| Crystal | Symmetry | System | Theory | Remark | Result |
|---|---|---|---|---|---|
| LiSrCuF6 | P312, trigonal | - | DFT-PBEsol | - | maximum spin magnetic moment on a single atom 1.129 μB |
| Ba2LaRuO6 | P-1, triclinic | Mn incorporated on the Ru sublattice (Mn_Ru), 1 out of 4 | BLYP | not the ground state; doubtful: it includes the strain energy of another functional's geometry | substitution energy -1.3 eV |
| Co4PdNi | P3m1 | - | EAM (force field) | - | bulk elastic modulus 174 GPa |
| SrNi2Ge2 | I4/mmm, tetragonal | - | DFT-r2SCAN | - | volume per atom 18 A^3/atom |
| Rh4PtAl5 | P4/mmm | - | DFT-r2SCAN | - | ΔHf -1.1 eV atom⁻¹ |
| La2Ir4AlSn3 | P-4m2, tetragonal | neutral antisite Al on the Ir sublattice (Al_Ir) (site 3 of 3), 30 atoms per supercell | r²SCAN+SOC | - | D(E) averaged from about 0.4 eV below to about 0.4 eV above EF 0.491 states/eV per atom |
| Ba5Mg | P4/mmm, tetragonal | (110) surface, film 9.2 angstroms in thickness | DFT-HSE06 | doubtful: it includes the strain energy of another functional's geometry | specific surface energy 0.3 J/m^2 |
| Mg2HfO4 | C2/m, monoclinic | (100) surface, film 21.1 angstroms in thickness | DFT-HSE06 | - | theoretical energy band gap 5.6 eV |
| Ta10Nb | C2/m, monoclinic | (001) surface, film 14.2 angstroms in thickness | HSE12s | - | D(E) averaged from about 0.2 eV below to about 0.2 eV above EF 0.980 states/eV per atom |
| Pt7Ni2 | - | (11-20) thin film, approximately 7 Å thick, {211} in cubic notation, with gold replacing the outermost platinum | HSEsol | - | D(E) averaged from about 0.2 eV below to about 0.2 eV above EF 0.366 states/eV per atom; spin polarization ratio near the Fermi energy -22.88 %; maximum spin magnetic moment on a single atom 1.453 μB |
| Ti2RuPt5 | Pbam, orthorhombic | neutral Ti vacancy defect (v_Ti), 32 atoms per supercell | DFT-PBEsol | - | D(E) averaged from about 0.4 eV below to about 0.4 eV above EF 0.635 states/eV per atom |
| Y3GaO | Cmcm | Si substituting for Ga, 1 in 6 | DFT-PBEsol | - | D(E) averaged from about 0.4 eV below to about 0.4 eV above EF 0.740 states/eV per atom |